Calculated properties

formula & space group & theory & σ_abs/V for a small spherical nanoparticle in water at λ = 400–700 nm [μm²/μm³] & σ_abs/V for a small spherical nanoparticle in water at λ = 700–1350 nm [μm²/μm³] \\
\hline
Ga2Au6BaGe2 & P-1, no. 2 & DFT-r2SCAN & 17 & 4.9 \\
RuSb & Pnma, no. 62 & DFT-r2SCAN & 12 & 6.2 \\
Ba2CuZn3Sn4 & P-4m2 & DFT-r2SCAN & 14 & 7.3 \\
Zn2AuCuMg2Sc2 & P-4m2, no. 115 & DFT-r2SCAN & 23 & 5.1 \\